At the ωB97M-V//ωB97X-D3(BJ) level, the gas-phase dissociation MnCp(CO)(OH2)⁺ → MnCp(OH2) + CO⁺ (remark: not checked against measurements) shows a dissociation energy (T = 0 K) of 9.53 eV.
At the ωB97M-V//ωB97X-D3(BJ) level, the gas-phase dissociation AlCl2(iPr-amd)⁺ → AlCl(iPr-amd) + Cl⁺ (iPr-amd: N,N'-diisopropylacetamidinato) (remark: not checked against measurements) shows a dissociation energy (T = 0 K) of 10.43 eV.
According to ωB97M-V//ωB97X-D3(BJ), the gas-phase dissociation YCl2(OtBu)⁻ → YCl(OtBu)⁻ + Cl (remark: not checked against measurements) has a dissociation energy (T = 0 K) of 5.22 eV.
According to ωB97M-V//ωB97X-D3(BJ), the gas-phase dissociation Hf(CF3)(NMe2)3⁺ (rearranged) → Hf(CF3)(NMe2)2 + NMe2⁺ (rearranged) (remark: not checked against measurements) has a dissociation energy (T = 0 K) of 4.06 eV.
According to ωB97M-V//ωB97X-D3(BJ), the gas-phase dissociation WO2(OtBu)2⁻ → WO2(OtBu)⁻ + OtBu (remark: not checked against measurements) has a dissociation energy (T = 0 K) of 3.56 eV.
According to ωB97M-V//ωB97X-D3(BJ), the gas-phase dissociation V(NtBu)Br3⁺ → VBr3 + NtBu⁺ (rearranged) (remark: not checked against measurements; the double hybrid and the other functionals disagree) has a dissociation energy (T = 0 K) of 0.00 eV.
According to ωB97M-V//ωB97X-D3(BJ), the gas-phase dissociation Ti(NH2)(NMe2)⁺ → Ti(NH2) + NMe2⁺ (rearranged) (remark: not checked against measurements) has a dissociation energy (T = 0 K) of 3.24 eV.
At the ωB97M-V//ωB97X-D3(BJ) level, the gas-phase dissociation YCl3(thf)⁻ → YCl3⁻ + THF (thf: tetrahydrofuran) (remark: not checked against measurements) shows a dissociation energy (T = 0 K) of 0.43 eV.
At the ωB97M-V//ωB97X-D3(BJ) level, the gas-phase dissociation Nb(O)HEt2⁺ (rearranged) → Nb(O)Et2⁺ + H (remark: not checked against measurements) shows a dissociation energy (T = 0 K) of 2.38 eV.
According to ωB97M-V//ωB97X-D3(BJ), the gas-phase dissociation Cr(CO)4(NMe3)⁺ → Cr(CO)4 + NMe3⁺ (remark: not checked against measurements; far from the other functionals; the double hybrid and the other functionals disagree; a ground state's spin is unsure) has a dissociation energy (T = 0 K) of 2.83 eV.
At the ωB97M-V//ωB97X-D3(BJ) level, the gas-phase dissociation Co(CO)2(NO)(SMe2)⁺ → Co(CO)(NO)(SMe2)⁺ + CO (remark: not checked against measurements; far from the other functionals; spin-contaminated) shows a dissociation energy (T = 0 K) of 0.87 eV.
According to ωB97M-V//ωB97X-D3(BJ), removal of one neutral CO fragment from the free Cr(CO)4(NH3)⁻ ion to leave Cr(CO)3(NH3)⁻ (remark: not checked against measurements; the double hybrid and the other functionals disagree) has a dissociation energy (T = 0 K) of 1.86 eV.
At the ωB97M-V//ωB97X-D3(BJ) level, the gas-phase dissociation Hf(NiPr2)(OMe)3⁻ → Hf(OMe)3⁻ + NiPr2 (remark: not checked against measurements; the ion is at best metastable) shows a dissociation energy (T = 0 K) of 2.95 eV.
According to ωB97M-V//ωB97X-D3(BJ), the gas-phase dissociation MoCl5(hmds)⁺ (rearranged) → MoCl4(hmds)⁺ + Cl (hmds: bis(trimethylsilyl)amido) (remark: not checked against measurements; the ion is at best metastable) has a dissociation energy (T = 0 K) of 1.23 eV.
At the ωB97M-V//ωB97X-D3(BJ) level, the gas-phase dissociation Ru(acac)2(cod)⁻ → Ru(acac)(cod) + acac⁻ (acac: acetylacetonato, cod: 1,5-cyclooctadiene) (remark: not checked against measurements) shows a dissociation energy (T = 0 K) of 1.06 eV.
At the ωB97M-V//ωB97X-D3(BJ) level, the gas-phase dissociation Pt(MeCp)Me2(NH2)⁻ (rearranged) → PtMe2(NH2) + MeCp⁻ (remark: not checked against measurements) shows a dissociation energy (T = 0 K) of 1.95 eV.